Calculated properties

nitrogen substituting for oxygen in amorphous indium gallium oxide with In:Ga = 3:1, O site, pre-defect bonds to In of 2.06/2.07/2.10 Å, E_F = E_C, vs. ½N2 and ½O2 / DFT-r2SCAN (remark: a learned potential made the glass; not checked against measurements, and a related check on crystals missed; one site in one model; in a larger cell the conduction band may take its electrons) / charged-state formation energy (q = -1) 5.06 eV